Simulation summary

formula & system & theory & remark & reactive adsorption energy from the gas (negative if exothermic) [eV] \\
\hline
Pt(MeCp)Me3 adsorbed on bare Si(100), with buckled dimers (p(2×2)) & coverage 0.85 per nm², reacted: split into PtC8H13 (on Si) and CH3 (on Si), 4 Pt-C bonds opened & rev-vdW-DF2//r2SCAN+rVV10 & the same calculation in r2SCAN+rVV10 missed its lab check; other products may be lower & -3.92 \\
O$_3$ on the (101) surface of α-cristobalite SiO$_2$ carrying 4.9 Si–CH$_3$ groups per nm² & coverage 0.61 per nm², reacted: CH3O3 (with CH3 from the surface, on Si) & ωB97M-V//r2SCAN+rVV10 & not checked against measurements; other products may be lower & -3.21 \\